DFT results

According to PBEsol, V2Pd5Rh in I4/mmm has a calculated band gap of 0.00 eV.